formula  symmetry  theory  remark  net magnetization [μ_B/atom]
YSc(BO3)2  R-3  r2SCAN  -  0.00
InGa7O12  P-1  r2SCANh  -  0.00
hessite (silver(I) telluride)  -  r2SCAN+rVV10  -  0.00
Y3NiGa10  Pmmm  r2SCAN  -  0.00
HgGaSbTe  R3m  HSEsol  -  0.00
Ni7Cu5  Pmm2  r2SCAN  the magnetic order is undecided  0.00
Y6Ga2N  Fm-3m  r2SCAN  -  0.00
K2PbO3  P63/mcm  r2SCAN  -  0.00
zirconium(IV) sulfide  P-3m1  HSE06+D3  -  0.00
OsAs4  C222_1  r2SCAN  -  0.00
Y5Bi4Se  I4/m  r2SCAN+rVV10  -  0.00
As4Se3S3  P2_1/m  r2SCAN+rVV10  -  0.00